Calculated properties

ordered Ga₀.₇₅Al₀.₂₅N [Cmcm, No. 63] was studied in HSE, where its theoretical bandgap equals 3.71 eV. When Ga0.75Al0.25N (alloy, amorphous) is measured, the optical gap is 4.1 eV (film, from transmission cutoff near 300 nm, UV-visible transmission).
Within r²SCAN+rVV10, a (101̄4)-oriented As6 O25 Si5 surface [R3̄, No. 148] (against: CdTe) is found to have a depth of the valence band maximum below the vacuum level in semilocal DFT of 10.00 eV and a semilocal EA of 5.44 eV.